Computed values

| compound | symmetry | theory | result |
|---|---|---|---|
| MgZr2Ni2 | P4/mbm, no. 127 | DFT-r2SCAN | mean atomic volume 17 A^3/atom |
| Y6NiBr10 | P-1, no. 2 | r²SCAN + spin-orbit coupling | magnitude of the valence-band spin splitting 0.00 meV; coefficient α of the SOC-induced valence-band spin splitting 0.00 eV Å; energy separation of the spin-split conduction bands 0.00 meV; CB spin-splitting coefficient α 0.00 eV Å |